Cu2SiO4 (I-42m, No. 121) was studied in PBEsol+U (remark: not the ground state), where its magnetic moment equals 0.29 μB per atom. TiHf2TaO8 (P2) was studied in SCAN, where its magnetic moment equals 0.08 μB per atom. Within LDA, IrRh2Co9 (P-62m) (+2.25% biaxial strain in the (0001) plane) is found to have a magnetic moment of 1.31 μB per atom. Within r²SCAN, MnP2O7 (P21, No. 4) is found to have a magnetic moment of 0.30 μB per atom. Within PBE+U, Cs2InFeF6 (Fm-3m, No. 225) is found to have a magnetic moment of 0.00 μB per atom. Mn3Ir2Al3 (P-6m2, No. 187) (uniaxial strain ε = +2% along [0001]) was studied in GGA-PBE, where its magnetic moment equals 1.28 μB per atom. TiCo2Mn (Fm-3m) was studied in LDA, where its magnetic moment equals 1.20 μB per atom. Within PBE+U, BiRh2CrO6 (R3) is found to have a magnetic moment of 0.30 μB per atom. Within GGA-PBE, Sr2TiRuO6 (P4/mbm, No. 127) (biaxially strained by -1% in the (001) plane) is found to have a magnetic moment of 0.13 μB per atom. Within GGA-PBEsol, V2TaNbO8 (Immm) (+1.6% uniaxial strain along [001]) is found to have a magnetic moment of 0.32 μB per atom. Ba2InNiO5 (Fmmm) was studied in PBE+U, where its magnetic moment equals 0.11 μB per atom. In the lab, SrRuO3 (Pnma) shows a saturation moment per atom of 0.32 μB. cubic perovskite monostrontium ruthenate was studied in rSCAN, where its magnetic moment equals 0.42 μB per atom.